Computed values

S interstitial at the asymmetric Σ75 (3 -4 0)/(2 -11 10) grain boundary in bcc Mo (52.2°), site ranked 67 of 93 from the most stable by a learned potential, 0.67 solute atoms per nm² by DFT-PBEsol (remark: not checked against measurements) -> impurity segregation energy from the most stable site in the molybdenum bulk (negative if the impurity is bound) -0.03 eV